{"compound": "2H-AlN", "system": "Mo substitutional on Al (Mo_Al), charge +1, spin 1, about C3v symmetry, nucleus: Al with 4 N at 1.87 to 1.91 Å, 3.18 Å from the atom with the most spin, mean of 6 alike", "method": "PBEsol on HSE06 geometries", "remark": "the isotropic part lacks core polarization", "a_iso(²⁷Al) [MHz]": 11.4, "²⁷Al anisotropic hyperfine constant b (A∥ = a + 2b) [MHz]": 1.05}